A two-dimensional crystal of GaInS3 (space group Cmc21) (1L) was studied in PBEsol+D3(BJ), where its ionization potential equals 6.64 eV. Within DFT-LDA, the (11-20) surface plane of Al3In2P4Sb (space group R3m) (d_slab = 4.1 Å) is found to have an ionization potential of 5.59 eV. The (100) surface of Cs2RhF4Cl2 (space group I4/mmm) (10.4 Å film) was studied in HSE03, where its ionization potential equals 7.34 eV. The (1 1 0) surface plane of SnPb4SSe4 (space group C2/m) (d_slab = 8.1 Å) was studied in hybrid DFT (HSE06), where its ionization potential equals 4.98 eV. Within DFT-LDA, the (1 1 0) surface plane of elemental silicon-III (slab thickness 9.3 Å, H-passivated) is found to have an ionization potential of 4.61 eV. The (1 0 0) surface plane of Ga2In3P5 (space group C2) (d_slab = 4.5 Å) was studied in DFT-LDA, where its ionization potential equals 4.58 eV. Within hybrid DFT (HSE06), the (0 1 0) surface plane of Zn3Be2SSe4 (space group Cm) (d_slab = 5.7 Å) is found to have an ionization potential of 6.46 eV. Within DFT (PBEsol), the (10-10) surface plane of SnSiGe2 (space group P-3m1) (slab thickness 10.7 Å, H-passivated) is found to have an ionization potential of 4.34 eV. Within DFT (r2SCAN), the (0 1 0) surface plane of ZnCdMg2O4 (space group Cm) (d_slab = 8.3 Å) is found to have an ionization potential of 5.75 eV. Within rev-vdW-DF2, the (11-20) surface of In4PSb3 (space group R3m) (11.2 Å film) is found to have an ionization potential of 4.79 eV. Within DFT (PBEsol), the (11-20) surface plane of AlGa4N2P3 (space group R3m) (d_slab = 3.6 Å) is found to have an ionization potential of 5.80 eV. Within hybrid DFT (HSE06), the (11-20) surface plane of CuKTe (space group P-6m2) (d_slab = 15.4 Å) is found to have an ionization potential of 4.22 eV.